Calculated properties

Formula & Space group & Case & Method & Remark & Result \\
\hline
Al & Fm-3m & K migration by the vacancy mechanism, on Al's site, paired with a vacancy of Al & PBEsol on r2SCAN geometries & not checked against measurements & migration energy for three-dimensional diffusion 0.83 eV; energy of the highest solute–vacancy exchange transition state above the lowest-energy solute–vacancy pair 0.83 eV; binding energy of the solute–vacancy pair (positive values mean binding) 0.70 eV \\
NiSi & Pnma, orthorhombic & Br at a vacancy trap on the Ni sublattice, 5 Ni and 3 Si neighbouring Br, after migration of one Si from its own sublattice to that of Ni, energy to create the vacancy included, Br supplied by HBr liberating H2, Ni removed to a pure Ni reservoir & RPBE on rescaled r2SCAN geometries & not checked against measurements & E_sol (no ZPE) 5.92 eV; ΔE_sol (with r2SCAN ZPE correction) 5.92 eV \\